Computed values

Task: estimate the DFT-r2SCAN result for Ag at the (10-11)[1-210] symmetric tilt grain boundary of hcp Ru (solute coverage of one atom per 0.66 nm²) (remark: not checked against measurements).
Answer: E_seg^FS (substitutional site in bulk Ru → as-cleaved surface site, negative = bound) -1.73 eV